## the gas-phase reaction SiMe3(hmds) → SiMe3 + hmds, hmds: bis(trimethylsilyl)amido
PBE0-D3(BJ) results
remark: not checked against measurements
bond dissociation enthalpy at 298 K: 434.9 kJ mol⁻¹
reaction entropy at 298 K and 1 bar: 235 J/(mol K)